First-principles data

compound & system & functional & remark & result \\
\hline
GaN (space group P63mc) with 1.39% Pb occupancy of the Ga sites (6.1×10²⁰ Pb atoms per cm³) & periodic array of neutral dopants, at the undoped r2SCAN lattice, no spin-orbit coupling & LAK on r2SCAN geometries & not checked against measurements & theoretical majority-spin in-gap impurity band centroid above the valence band edge 2.00 eV; theoretical lower edge of the majority-spin in-gap impurity band relative to the VBM 1.83 eV; theoretical top of the spin-up (majority) in-gap impurity band, referenced to the valence band top 2.04 eV; electron filling of the in-gap majority-spin dopant band 100 %; Pb contribution to the majority-spin impurity band in the band gap 31 %; contribution of the atoms neighboring Pb to the majority-spin in-gap impurity band 52 % \\
hexagonal 2H-MoSe$_{2}$ (P63/mmc) with Se sites 1.56% occupied by Cl (5.0×10²⁰ dopants/cm³) & bulk layered crystal, periodic array of neutral dopants, at the undoped r2SCAN+rVV10 lattice, site symmetry 3m, no spin-orbit coupling & TASK on r2SCAN+rVV10 geometries & not checked against measurements; another form is close in energy, and other methods may prefer it; its carriers are neither clearly free nor bound & theoretical majority-spin in-gap impurity band centroid above the valence band edge 1.13 eV; theoretical lower edge of the majority-spin in-gap impurity band relative to the VBM 1.02 eV; theoretical top of the spin-up (majority) in-gap impurity band, referenced to the valence band top 1.25 eV; electron filling of the in-gap majority-spin dopant band 66 %; Cl contribution to the majority-spin impurity band in the band gap 5 %; contribution of the atoms neighboring Cl to the majority-spin in-gap impurity band 55 % \\
V-substituted 3C-SiC (F-43m) at a doping level of 3.0×10²¹ atoms/cm³ (6.25% of Si lattice positions) & periodic array of neutral dopants, at the undoped r2SCAN lattice, site symmetry -42m, no spin-orbit coupling & LAK on r2SCAN geometries & not checked against measurements; another form is close in energy, and other methods may prefer it & theoretical majority-spin in-gap impurity band centroid above the valence band edge 1.38 eV; theoretical lower edge of the majority-spin in-gap impurity band relative to the VBM 1.28 eV; theoretical top of the spin-up (majority) in-gap impurity band, referenced to the valence band top 1.47 eV; electron filling of the in-gap majority-spin dopant band 100 %; V contribution to the majority-spin impurity band in the band gap 82 %; contribution of the atoms neighboring V to the majority-spin in-gap impurity band 4 % \\